Calculated properties

With PBEsol on r2SCAN geometries, we obtain for Mn in solid solution in nickel disilicide (NiSi2) (Fm-3m) (rich limits from the elemental reference phases or the onset of spontaneous vacancy formation, neglecting secondary compound phases) (remark: not checked against measurements) an equilibrium E_a for interstitial diffusion from the ground-state site, Ni-rich of 4.35 eV and an equilibrium E_a for interstitial diffusion from the ground-state site, Si-rich of 5.67 eV.
Calculations on dissolved Cr in Ti (P63/mmc) with r²SCAN (remark: this method missed its lab check; this route is in doubt) yield an equilibrium interstitial diffusion activation energy Q, measured from its lowest-energy site of 1.81 eV.
Calculations on Zn in solid solution in zirconium disilicide (ZrSi2) (Cmcm) (rich limits from the elemental reference phases or the onset of spontaneous vacancy formation, neglecting secondary compound phases) with optB86b-vdW on r2SCAN geometries (remark: not checked against measurements) yield an equilibrium E_a for interstitial diffusion from the ground-state site, Zr-rich of 4.53 eV and an equilibrium E_a for interstitial diffusion from the ground-state site, Si-rich of 3.53 eV.
With optB86b-vdW on r2SCAN geometries, we obtain for Re in solid solution in molybdenum disilicide (MoSi2) (I4/mmm) (rich limits from the elemental reference phases or the onset of spontaneous vacancy formation, neglecting secondary compound phases) (remark: not checked against measurements; may not be converged with the cell's size; this route is in doubt) an equilibrium E_a for interstitial diffusion from the ground-state site, Mo-rich of 8.11 eV and an equilibrium E_a for interstitial diffusion from the ground-state site, Si-rich of 9.49 eV.